DFT results

[HSE03] Hg2S4SeZn3 (I-4m2, No. 119): computed band gap = 1.53 eV
[r²SCAN] Si (Cmcm, No. 63): computed band gap = 0.00 eV [experiment: Si (Fd-3m): band gap = 1.11 eV (300 K)]
[r²SCAN] BeCu4Ge2Se6Te2Zn (Pm, No. 6), +1.6% equibiaxial strain in (001), other strain components zero: computed band gap = 0.00 eV
[rVV10] C2N4O4S3 (C2/c, No. 15), under 3 GPa pressure: computed band gap = 1.36 eV
[r2SCAN+D4] Ag7Zn3 (C2/m), -3% biaxial strain in the (001) plane, other dimensions held: computed band gap = 0.00 eV
[BLYP] thallium gallium aluminum antimonide Tl3GaAlSb5 (Imm2, No. 44): computed band gap = 0.00 eV
[vdW-DF-cx] hafnium tantalum nitride HfTa3N4 (C2/m, No. 12): computed band gap = 0.00 eV
[SG4] Ga2GeO7Sn (Cm, No. 8): computed band gap = 1.96 eV
[HSE12s] GeSb2Se4, two-dimensional (2D) nanosheet: computed band gap = 0.39 eV
[HSE06] ordered W0.5Mo0.5O3, two-dimensional (2D) nanosheet, in-plane strain: +0.8%, biaxial: computed band gap = 2.89 eV
[LDA] calcium copper silicide CaCu3Si2 (P6/mmm, No. 191): computed band gap = 0.00 eV
[optB88-vdW] Sn4SiGe3 (R3m): computed band gap = 0.00 eV
[r²SCAN] ClH3Pb2 (P-3m1, No. 164): computed band gap = 0.21 eV
[AM05] intermetallic CoNi3Al4 (Pmmm, No. 47), biaxial ε∥ = +2%, (100) plane: computed band gap = 0.00 eV
[TPSSh] ordered Al0.25In0.75N (Amm2, No. 38): computed band gap = 1.04 eV
[HSE06] AgAsCaS4 (I-4, No. 82): computed band gap = 3.02 eV
[HSE06] Al7P6Sb (Cm, No. 8), under 1 GPa pressure: computed band gap = 1.17 eV
[r²SCAN] vanadium tantalum niobium carbide V2Ta3Nb2C7 (R3m, No. 160): computed band gap = 0.00 eV
[HSE06+D3(BJ)] CS14 (R-3m, No. 166), under 6 GPa pressure: computed band gap = 3.02 eV
[LDA] W2IrAg (Pmm2), at 4 GPa: computed band gap = 0.00 eV
[DD-PBE0] KHCl2 (I4/mcm): computed band gap = 8.79 eV
[HSE12s] ordered Ta0.5Nb0.5S2 (P-3m1, No. 164): computed band gap = 0.00 eV
[HSE06] Pt16BiP (C2/m): computed band gap = 0.00 eV
[SG4] V3Cr4 (R-3), +1% uniaxial strain along [0001], other dimensions held: computed band gap = 0.00 eV
[LDA (VWN)] ordered W0.5Mo0.5 (Cmm2, No. 35): computed band gap = 0.00 eV
[HSE06+D3(BJ)] C5H7N11O6 (P-1, No. 2): computed band gap = 3.11 eV
[optB88-vdW] intermetallic Au2CoSn (P4/mmm, No. 123): computed band gap = 0.00 eV
[LDA] Mg3WN4 (C2/m): computed band gap = 1.91 eV
[HSE06+D3(BJ)] TiSnPtSe6 (P3m1), +2% uniaxial strain along [1-100] (remark: doubtful): computed band gap = 0.29 eV
[PBEsol] B2Ga3Sb5 (I-4m2, No. 119), keeping the Al3B2Sb5 lattice: computed band gap = 0.00 eV
[LDA] 1T-NbSe2 (P-3m1, No. 164), uniaxial ε_[1-100] = +2.4%, ε⊥ = 0: computed band gap = 0.00 eV [experiment: unstrained NbSe2 (trigonal prismatic polymorph): band gap = 0 eV (a metal, no gap)]
[B3PW91] brookite O2Ti (Pbca, No. 61), +0.75% [100] uniaxial strain: computed band gap = 4.04 eV [experiment: unstrained O2Ti (brookite, Pbca): band gap = 3.2 eV]